## Au3Ag2In (P2/m), (001) surface, 6.4 Å film
DFT-PBEsol results
calculated bandgap energy: 0.00 eV

## MnSr2O3F(100) surface (P4/nmm), slab thickness = 9.5 Å
r²SCAN+rVV10 results
remark: not the ground state
calculated bandgap energy: 0.00 eV

## Zn2Hg2CdTe5(100) surface (I-4m2), slab thickness = 8.9 Å
DFT (LDA) results
calculated bandgap energy: 1.16 eV

## Al4PAsSb2(010) surface (Cm), slab thickness = 4.1 Å
hybrid DFT (HSE06) results
calculated bandgap energy: 2.36 eV